Calculated properties

MgZn2Te3 (Cmc2_1) by r2SCAN -> theoretical energy band gap 2.27 eV